- orthorhombic Li2SnO3 (No. 36), (100) face, 10.1 Å thick film: LDA IP 6.50 eV
- rhombohedral CaZnSbH (No. 166), (11-20) face, 10.8 Å thick film: TM IP 4.25 eV
- Sr2Sb2Te (I4/mmm), (101) surface, 8.3 Å film: HSE IP 2.94 eV
- CuIrS2 (R-3m), (11-20) surface, 10.7 Å film: GGA-PBEsol IP 5.20 eV
- hexagonal TiRhP (No. 189), (10-10) face, 5.4 Å thick film: r²SCAN (remark: doubtful: the cell's symmetry or starting geometry may have kept it from a lower structure) IP 3.82 eV
- Mg2Nb2O7 (C2/m), (110) surface, 15.5 Å film: r²SCAN IP 7.56 eV
- PuCl3, two-dimensional crystal: r²SCAN IP 5.95 eV
- GaAlBi2 (R3m), (11-20) surface, 4.5 Å film: GGA-PBEsol IP 4.53 eV
- RbAgS3 (C2/c), (001) surface, 10.5 Å film: HISS IP 5.42 eV
- rhombohedral HfSeHBr (No. 160), two-dimensional crystal, thickness of 3 layers: HSE06+D3(BJ) (remark: doubtful) IP 6.62 eV
- rhombohedral MgI2 (No. 166), two-dimensional crystal, number of layers: 1: r2SCAN+D3(BJ) IP 6.74 eV
- orthorhombic BaCaCdAs2 (No. 36), (100) face, 8.8 Å thick film: TM IP 3.77 eV